triclinic Li2C6H4O8S2·2H2O (space group #2), self-trapped electron by r2SCAN+rVV10 → EST 0.66 eV, level position below the CBM 1.45 eV, structural distortion energy ΔE_dist 0.79 eV, activation energy for hopping 0.23 eV
CaMg3(CO3)4 (space group R32), Li on Mg's site, in the growth that favours it most by r2SCAN with HSE06 band edges → midgap formation energy -0.54 eV
ABW-type RbAlSiO4, B(Si) center, at the chemical potential limit most favorable to the defect by r2SCAN with HSE06 band edges (remark: further charges may be stable) → midgap formation energy 1.01 eV
orthorhombic Sr3AlP3 (space group #64), Li(Sr) center, crystallographic site 8f, atomic coordinates (0, 0.17, 0.15) by r2SCAN+rVV10 with HSE06 band edges (remark: further charges may be stable) → unpaired-spin count for q = 0 1, unpaired-spin count for q = -1 0.00
rhombohedral Cu3NbSeS3(11-20) surface (space group #160), half a plane of Cu2S2 termination above CuNbSeS by r²SCAN → surface energy 0.7 J/m^2
NbNi0.75Cr0.25P (space group Pnma), random alloy by r²SCAN → E_mix 20.3 meV per atom, mixing enthalpy interaction parameter 0.326 eV per shared site, net spin moment ms 0.08 μB per atom, ρ_calc 7.70 g cm⁻³, V/V_Vegard − 1 -0.4 %
stannite Cu2CdSiTe4 (space group #121), copper diffusing interstitially, ion charge: 1, path: the easiest by r2SCAN+rVV10 on a learned potential's paths → migration barrier 0.09 eV
hexagonal Ta2N(10-10) surface (space group #162), half a plane of Ta2N termination above Ta2N by r²SCAN → Δz of surface Ta (positive away from the slab center) -0.23 Å, Δz of surface N (positive away from the slab center) -0.05 Å